Within PBE+D4, Ga2AlAs3 (11-20) [P3m1] (10.2 Å film) is found to have an electron affinity of 4.06 eV.